Computed values

crystal	space group	system	method	remark	result
ZrNi₆Ge₆	P3̄1m	substitutional Al impurity at the Ge site (site 2 of 3), 1 in 18	HSEsol	-	near-Fermi-level density of states (DOS, window half-width ≈ 0.4 eV) 0.432 states/eV per atom
Ca₂IrInN	P4/mmm	-	DFT-HSE06	-	near-Fermi-level density of states (DOS, window half-width ≈ 0.4 eV) 0.373 states/eV per atom
rocksalt scandium monoselenide	Fm3̄m	-	DFT-r2SCAN	-	near-Fermi-level density of states (DOS, window half-width ≈ 0.4 eV) 0.618 states/eV per atom
Hf₂Ti₃Al₂C₃	R3m	neutral vacant Hf site (6-fold site), 40-atom cell	DFT-PBEsol	-	near-Fermi-level density of states (DOS, window half-width ≈ 0.4 eV) 0.427 states/eV per atom
Hf₂Zr₃N₅	I4/mmm	neutral vacant N site (next to 1 Hf and 5 Zr), 50-atom cell	DFT-HSE06	-	near-Fermi-level density of states (DOS, window half-width ≈ 0.4 eV) 0.261 states/eV per atom
Zr₅Ge₃	P6₃/mcm	substitutional Ta impurity at the Zr site (15-fold site), 10% Ta	vdW-DF2	-	near-Fermi-level density of states (DOS, window half-width ≈ 0.4 eV) 0.622 states/eV per atom
YFeC	P4₂/mmc	-	PBEsol+SOC	-	near-Fermi-level density of states (DOS, window half-width ≈ 0.4 eV) 0.804 states/eV per atom; largest atomic spin magnetic moment 1.454 μ_B; max. abs. orbital moment on a single atom 0.049 μ_B
RuRh₂NiAl₄	Amm2	-	DFT-PBEsol	-	near-Fermi-level density of states (DOS, window half-width ≈ 0.4 eV) 0.321 states/eV per atom
Hf₄N₅	I4/m	substitutional C impurity at the N site (4-fold site), 1 in 20	DFT-PBEsol	-	near-Fermi-level density of states (DOS, window half-width ≈ 0.4 eV) 0.165 states/eV per atom
NbN	P-62m	neutral N interstitial, 36-atom cell	DFT-PBEsol	-	near-Fermi-level density of states (DOS, window half-width ≈ 0.4 eV) 0.111 states/eV per atom
YB6	Pm-3m	N substituting for B, 1 in 48	DFT (LDA)	-	near-Fermi-level density of states (DOS, window half-width ≈ 0.4 eV) 0.141 states/eV per atom
FeIr₃Ag₂Rh₁₀	P4mm	middle pair	BEEF-vdW	-	near-Fermi-level density of states (DOS, window half-width ≈ 0.4 eV) 1.318 states/eV per atom; spin polarization near the Fermi level -4.78 %; largest atomic spin magnetic moment 3.078 μ_B
La₂PtGe₃	Pmm2	substitutional K impurity at the La site (next to 8 Ge and 4 Pt), 1 in 8	r²SCAN+SOC	-	near-Fermi-level density of states (DOS, window half-width ≈ 0.4 eV) 0.391 states/eV per atom
Ta₅Zn	P2/m	-	DFT-r2SCAN	-	near-Fermi-level density of states (DOS, window half-width ≈ 0.4 eV) 0.959 states/eV per atom
MgY₈S₄	C2/m	-	DFT-PBEsol	doubtful: it relaxed to a cell whose proportions differ from the given one's by over 8%	near-Fermi-level density of states (DOS, window half-width ≈ 0.4 eV) 0.771 states/eV per atom
AgAl	I4mm	neutral Ag vacancy (site 2 of 4), 24-atom cell	DFT (LDA)	-	near-Fermi-level density of states (DOS, window half-width ≈ 0.4 eV) 0.365 states/eV per atom
Ca₂ZnSn	P4/mmm	-	vdW-DF2	-	near-Fermi-level density of states (DOS, window half-width ≈ 0.4 eV) 0.440 states/eV per atom
MgVF₆	R3̄	neutral vanadium antisite on the Mg site, 32-atom cell	DFT-PBEsol	-	near-Fermi-level density of states (DOS, window half-width ≈ 0.4 eV) 0.488 states/eV per atom; spin polarization near the Fermi level 99.87 %; cell spin magnetic moment 7 μ_B; largest atomic spin magnetic moment 1.443 μ_B
Ta₂W₃Mo₂	C2/m	substitutional Sc impurity at the Ta site, 25% Sc	WC	-	near-Fermi-level density of states (DOS, window half-width ≈ 0.4 eV) 0.553 states/eV per atom
BaAg₂BiAs	P4/nmm	substitutional Rb impurity at the Ba site, 1 in 8	TM	-	near-Fermi-level density of states (DOS, window half-width ≈ 0.4 eV) 0.301 states/eV per atom
MgHf₂Zr	P4mm	substitutional Zn impurity at the Mg site, 1 in 9	r²SCAN+SOC	-	near-Fermi-level density of states (DOS, window half-width ≈ 0.4 eV) 0.882 states/eV per atom
niobium(IV) selenide	P6₃/mmc	-	optB88-vdW	-	near-Fermi-level density of states (DOS, window half-width ≈ 0.4 eV) 0.642 states/eV per atom
B2 PdCu	Pm3̄m	-	vdW-DF3-opt1	doubtful: the average over energy may be far from the value at the Fermi level itself, and can even change the other way	near-Fermi-level density of states (DOS, window half-width ≈ 0.4 eV) 1.144 states/eV per atom
TiZr2TaSe8	C2/m	neutral Se vacancy (site 4 of 4), 24-atom cell	GFN1-xTB (tight binding)	doubtful: it relaxed to a cell whose proportions differ from the given one's by over 8%	near-Fermi-level density of states (DOS, window half-width ≈ 0.4 eV) 1.236 states/eV per atom